Formula	Case	Theory	Remark	Stable charge across the gap of Si [e]
O vacancy with added 2 F near the interface of SiO2 on Si(001) (model 3)	in the silicon, 0.3 Å away from interface 1	TASK	one site in one model; shallow levels aren't counted; includes a wider rearrangement of the stack	0.00
a Si dangling bond (backed by three Si) with added NH2 near the interface of Si2N2O on Si(001)	1.0 Å into the Si from interface 2	HISS	one site in one model; shallow levels aren't counted; a lower structure may be missing; the passivant also bonds to other atoms; its depth differs with its charge	0.00
C replacing Si near the interface of Si4O5N2 on Si(001)	mixed N/O coordination (1 N, 3 O), 1.5 Å inside a-Si4O5N2 from interface 2	TASK	one site in one model; shallow levels aren't counted	0.00
HfO2/SiO2 on Si(110)	Si dangling bond (backed by three Si, a centre of the Pb family) with added H near the interface, 0.6 Å into the Si from interface 4, the lower (110) face of Si against SiO2	r2SCAN meta-GGA	one site in one model; shallow levels aren't counted; a lower structure may be missing	0.00
O interstitial near the interfaces of a ZrO2/SiO2/Si(001) gate stack	0.2 Å into the amorphous SiO2 from interface 3, the second interface of SiO2 with ZrO2, bonded to 1 O + 2 Zr at charge 0, bonded to 2 Zr at charge -2	HISS	one site in one model; shallow levels aren't counted; the defect moves or rebonds away from this site; its depth differs with its charge	-2
P on Si's site with added H near the interface of Si3N4 on Si(001)	1.2 Å into the Si from interface 1	TASK	one site in one model; shallow levels aren't counted	0.00
interstitial O near the interface of Hf0.5Zr0.5O2/SiO2 on Si(001)	1.9 Å into the amorphous Hf0.5Zr0.5O2 from interface 2, the first interface of SiO2 with Hf0.5Zr0.5O2, bonded to 2 Hf + 1 O at charge 0, bonded to 2 Hf + 1 Zr at charge -2	TASK	one site in one model; shallow levels aren't counted	-2